compound & system & theory & distance between the central Ir atom and a coordinating P atom [Å] & min ∠P-Ir-P [degrees] & ∠(P–Ir–P)_max [degrees] \\
\hline
gaseous Ir(PF3)4⁺ & singlet, cation of: tetrakis(trifluorophosphine)iridium & ωB97X-D3(BJ) & 2.256 & 90 & 170 \\